Simulation summary

crystal, space group, theory, ω_p [eV], rms Fermi velocity ⟨v_F²⟩^(1/2) [×10⁵ m/s], bulk resistivity × electron mean free path [×10⁻¹⁶ Ω m²], "ħω_p,min [eV]", max. plasma freq. [eV], product of bulk resistivity and mean free path (ρ_0λ) along the optimal axis [×10⁻¹⁶ Ω m²]
Ag₄Au₄In₃, Immm, DFT-r2SCAN, 7.21, 11.1, 11.1, 6.37, 7.65, 9.87
Zr₃Mn₂Au, P4/mmm, DFT-r2SCAN, 4.76, 4.92, 11.3, 4.29, 4.97, 10.1
AgZnGa2, C2/c, DFT-r2SCAN, 6.84, 10.7, 12.1, 6.11, 7.51, 10.8
LuAgPb, P-62m, DFT-r2SCAN, 1.67, 4.63, 85.3, 1.40, 2.11, 54.5
LaMg₄Ni₂, P4₂/mnm, DFT-r2SCAN, 3.37, 4.22, 19.4, 2.99, 4.02, 14.0
Sc3Mn4Ge4, Immm, DFT-r2SCAN, 1.60, 1.45, 30.4, 1.45, 1.68, 26.4
Pd₁₂SnBi₃, P4/mmm, DFT-r2SCAN, 3.58, 3.37, 15.2, 3.09, 3.80, 13.2
Y₂MgIr₂, Immm, DFT-r2SCAN, 3.61, 4.75, 19.0, 3.06, 4.10, 14.4
SrNi₄B, P6/mmm, DFT-r2SCAN, 2.67, 2.81, 21.0, 2.56, 2.87, 18.3
CuAu5Bi, P4/mmm, DFT-r2SCAN, 6.59, 9.35, 11.5, 6.20, 7.31, 9.50
D019 Ni₃Sn, -, DFT-r2SCAN, 4.10, 3.93, 12.8, 3.37, 5.25, 7.57
RuZnSn, I4/mmm, DFT-r2SCAN, 3.44, 3.70, 16.9, 2.39, 3.86, 12.9